We ran transition-state theory on rev-vdW-DF2//r²SCAN+rVV10 on the reaction [C4H7O]* + HfCl4 → Cl* + [C4H7O]HfCl3* at a full inhibitor layer of butanal (bound by butanal → C4H7O* + ½ H2; 6.1 per nm²) on Co(0001) (clean surface) (1.47 nm² cell, gas at 10 Pa) (remark: not checked against measurements; a higher saddle may lie on the way; from a constrained structure, not a true saddle; the product can fall back, so it assumes a further step that takes 1 s; the top may be a constrained point on the way into the layer; with estimated vibrations) and found that its common logarithm of the net per-site reaction rate in s⁻¹ at 150 °C, competition from other reactions ignored is -38.0, its common logarithm of the net per-site reaction rate in s⁻¹ at 250 °C, competition from other reactions ignored is -33.4 and its common logarithm of the net per-site reaction rate in s⁻¹ at 350 °C, competition from other reactions ignored is -30.2.
We ran optB88-vdW//rev-vdW-DF2 on CH₃C(CH₂)NC(CH₃)N* → CH₃C(CH)NC(CH₃)N* + H* on Al/Ni-terminated NiAl(110) (remark: not checked against measurements) and found that its ΔE of reaction with adsorbates at infinite separation is 0.13 eV.
When a C atom (bonded to 3 H and C) of intact adsorbed MeCHO on amorphous HfO₂ bearing 6.7 OH groups per square nanometer (coverage 0.84 per nm²) is calculated with HSE06 ΔSCF on r²SCAN+rVV10 geometries (remark: not checked against measurements; one small patch, and a learned potential made the glass; a bond of the surface opens), the core-level C 1s binding-energy shift (relative to C bonded to 3 H and C in gaseous MeCHO) is -1.89 eV.
When the RuH(PF₃)₃ + H⁺ + 2e⁻ channel in the electron ionization of gas-phase RuH₂(PF₃)₃ is calculated with r²SCAN-D4//ωB97X-D3(BJ) (remark: not checked against measurements), the thermodynamic threshold energy at 0 K is 16.63 eV.
When gaseous RhClBr⁺ (triplet, cation of: bromochlororhodium) is calculated with B2GP-PLYP-D3(BJ)//ωB97X-D3(BJ) (remark: a ground state's spin is unsure; spin-contaminated), the change in electronic energy from triplet to quintet is 0.05 eV.
We ran r²SCAN+rVV10//rev-vdW-DF2 on CH₃C(CH₃)C(CH₃)CH₃ adsorbed on CsCl-type RuSi(110) with Ru/Si termination (remark: the same calculation in rev-vdW-DF2 missed its lab check) and found that its ΔE_ads (negative for stable adsorption) is -0.89 eV and its formation energy with CH₄(g) and H₂(g) as reference states is 4.16 eV.
We ran ωB97X-D3(BJ) on the product complex of the gas-phase ligand exchange RhCl3 + BH3 → RhHCl2 + BH2Cl (singlet) and found that its Rh-Cl internuclear distance for the bond broken in going from reactants to products is 3.56 Å, its Mayer bond index of the Rh-Cl bond that the reaction cleaves is 0.05, its B-H internuclear distance for the bond broken in going from reactants to products is 2.07 Å, its Mayer bond index of the B-H bond that the reaction cleaves is 0.13, its separation of the rhodium and hydrogen atoms between which the reaction forms a bond is 1.50 Å and its Mayer bond order (MBO) of the Rh–H bond created during the reaction is 0.81.
We ran ωB97M-V/SMD//B3LYP-D4 with 12 explicit outer waters on the formation of [Fe(C₆H₄N₃)(H₂O)₅]⁺ from [Fe(H₂O)₆]²⁺ and C₆H₄N₃⁻ with release of H₂O in aqueous solution (ligand, in any protonation state: benzotriazole) (remark: this method missed its lab check; the method's mean absolute error on like measurements is 1.8 log units) and found that its log10 K_assoc at T = 25 °C is 4.0 and its ΔrG° at 25 °C is -22.7 kJ mol⁻¹.